Task: estimate the PET-OMat-S (machine-learned potential) result for the (11-20) dibarium nitride surface (R-3m) (t_film = 3.9 Å).
Answer: specific surface energy 0.1 J/m^2

Task: estimate the PBEsol result for ScGaAl2O6 (R3).
Answer: V/N 9 A^3/atom

Q: What does r²SCAN give for Al2Ga6PAs7 (Cm)?
A: The V/N is 23 A^3/atom.

Task: estimate the PBE+D3(BJ) result for an atomically thin sheet of niobium disulfide (P6_3/mmc) (2 monolayers).
Answer: mean nearest-neighbour (NN) spacing 2.465 Å, geometric thickness (center to center of the outermost atoms) 8.938 Å and average interlayer spacing 5.799 Å